rev-vdW-DF2//r²SCAN+rVV10 predicts that the etch step (*O)2SiF2 + COF2(g) → (*O)SiF3 + *OCOF (COF2 breaking the Si-O back bond; once the site has reacted with 1 HF) on α-cristobalite SiO2(101) surface with 4.9 single silanols/nm² (1.63 nm² cell) (remark: not checked against measurements) has an adsorption energy E_ads before reaction (negative = exothermic) of -0.36 eV, a product energy minus the sum of the isolated reactant energies of -0.13 eV and a net energy change from non-interacting reactants to product at the preferred site among those tested of -0.50 eV. r²SCAN+rVV10 gives the etch step (*Si)3Si(NH2) + HF(g) → (*Si)2SiF(NH2) + *SiH (HF breaking the Si-Si back bond) on Si(111) surface with each topmost Si atom bonded to one H atom (1.15 nm² cell) (remark: not checked against measurements) an adsorption energy E_ads before reaction (negative = exothermic) of -0.54 eV and a product energy minus the sum of the isolated reactant energies of -0.42 eV. ωB97M-V//r²SCAN+rVV10 with a CCSD(T) cluster correction predicts that the reaction SiH4(g) + H* → SiH3* + H2(g) (exchange with a surface group; the molecule's Si atom gives one of its own H atoms to the leaving group, and takes the surface's) at a surface Si atom on H/Si(001)-(2×1) with one subsurface Ge atom under the active site (2.36 nm² cell) (remark: not checked against measurements) has an E_ads before reaction (negative = bound) of -0.27 eV, an E_rxn (separated products vs. separated reactants) of -0.14 eV, a reaction energy to the adsorbed product state, referenced to the separated reactants, before desorption of -0.18 eV and a desorption energy E_des (gaseous product) of 0.04 eV.